hydroxylated (101) face of α-cristobalite SiO2 with 4.9 OH nm⁻² present as single silanols, band of the bend of OH bonded to Si (mixed with the Si-O stretch of OH bonded to Si; the 3rd highest in wavenumber of 3 such; one mode per cell) at the reacting site after the step O-H* + SiMe2(NMe2)2 → O-SiMe(NMe2)2* + CH4, 1.6 nm² per periodic cell by PBEsol (remark: such values missed their lab check in r2SCAN+rVV10; the product may have lower forms) → harmonic frequency 887 cm-1